First-principles data

compound & space group & system & theory & remark & result \\
\hline
AlSc$_{4}$N$_{5}$ & R$\bar{3}$m & C$_{N}$ center (site 3 of 3), site fraction 1/20 & GGA-PBE & doubtful & net spin magnetic moment per cell 0.005 Bohr magnetons; highest spin magnetic moment among all atomic sites 0.001 Bohr magnetons \\
Mn$_{2}$BiSbO$_{6}$ & R3 & neutral V$_{Mn}$ center (site 1 of 2), cell size N$_{atoms}$ = 30 & GGA-PBEsol & - & net spin magnetic moment per cell 19 Bohr magnetons; highest spin magnetic moment among all atomic sites 3.978 Bohr magnetons \\
BeCdSi2P4 & I-4 & neutral Be vacancy, 32-atom cell & GGA-PBE & doubtful: the moment doesn't fit the electron count, so bands are partly filled on this k-mesh & net spin magnetic moment per cell 1.109 Bohr magnetons; highest spin magnetic moment among all atomic sites 0.091 Bohr magnetons \\
Mo$_{4}$STe$_{7}$ & P3m1 & Cl$_{Te}$ center (site 1 of 7), doped with 4.76% chlorine & rev-vdW-DF2 & doubtful & net spin magnetic moment per cell 0.099 Bohr magnetons; highest spin magnetic moment among all atomic sites 0.032 Bohr magnetons \\
Li$_{6}$SbAs & R$\bar{3}$m & neutral V$_{As}$ center, cell size N$_{atoms}$ = 32 & GGA-PBE & doubtful & net spin magnetic moment per cell 0.911 Bohr magnetons \\
strontium lanthanum gallate (SrLaGaO$_{4}$) & I4mm & neutral V$_{Ga}$ center, cell size N$_{atoms}$ = 35 & WC & - & net spin magnetic moment per cell 3 Bohr magnetons; highest spin magnetic moment among all atomic sites 0.324 Bohr magnetons \\
Mg5ZnS6 & Cmmm & neutral Mg vacancy (site 2 of 3), 24-atom cell & GGA-PBEsol & doubtful: the moment doesn't fit the electron count, so bands are partly filled on this k-mesh & net spin magnetic moment per cell 0.725 Bohr magnetons; highest spin magnetic moment among all atomic sites 0.079 Bohr magnetons \\
kochkarite (Bi$_{4}$PbTe$_{7}$) & - & neutral Pb$_{Te}$ center (site 4 of 4), cell size N$_{atoms}$ = 36 & PBE+D3(BJ) & doubtful & net spin magnetic moment per cell 2 Bohr magnetons \\
Ga3AlP4 & P3m1 & neutral P vacancy (site 3 of 4), 32-atom cell & GGA-PBEsol & doubtful: the moment doesn't fit the electron count, so bands are partly filled on this k-mesh & net spin magnetic moment per cell 0.557 Bohr magnetons; highest spin magnetic moment among all atomic sites 0.051 Bohr magnetons \\
CdYCsSe$_{3}$ & Cmcm & neutral V$_{Cd}$ center, cell size N$_{atoms}$ = 36 & WC & doubtful: the moment doesn't fit the electron count, so bands are partly filled on this k-mesh & net spin magnetic moment per cell 1.699 Bohr magnetons; highest spin magnetic moment among all atomic sites 0.384 Bohr magnetons \\
TaAgCu$_{2}$Se$_{4}$ & P$\bar{4}$2m & Mo$_{Ta}$ center, site fraction 1/4 & DFT-LDA & - & net spin magnetic moment per cell 1 Bohr magnetons; highest spin magnetic moment among all atomic sites 0.653 Bohr magnetons \\
kotoite-type Mg$_{3}$B$_{2}$O$_{6}$ & - & neutral H$_{i}$ center, cell size N$_{atoms}$ = 44 & GGA-PBEsol & - & net spin magnetic moment per cell 1 Bohr magnetons; highest spin magnetic moment among all atomic sites 0.190 Bohr magnetons \\
ZnMgO$_{2}$ & R$\bar{3}$m & neutral V$_{Zn}$ center, -1.6% equibiaxial strain in (0001) ∥ cubic {111}, supercell size: 28 atoms & GGA-PBEsol & doubtful: the moment doesn't fit the electron count, so bands are partly filled on this k-mesh & net spin magnetic moment per cell 1.276 Bohr magnetons; highest spin magnetic moment among all atomic sites 0.082 Bohr magnetons \\
lanthanum yttrium oxide (LaYO$_{3}$) & R32 & Ba$_{Y}$ center, site fraction 1/6 & DFT-LDA & doubtful: the moment doesn't fit the electron count, so bands are partly filled on this k-mesh & net spin magnetic moment per cell 0.738 Bohr magnetons; highest spin magnetic moment among all atomic sites 0.089 Bohr magnetons \\
AlGa$_{4}$P$_{5}$ & Imm2 & neutral V$_{P}$ center (next to 2 Al and 2 Ga), cell size N$_{atoms}$ = 30 & HSE & doubtful & net spin magnetic moment per cell 0.500 Bohr magnetons; highest spin magnetic moment among all atomic sites 0.078 Bohr magnetons \\
Ge7Si & P3m1 & P substituting for Si, 1 in 4 & DFT-LDA & doubtful & net spin magnetic moment per cell 0.000 Bohr magnetons; highest spin magnetic moment among all atomic sites 0.000 Bohr magnetons \\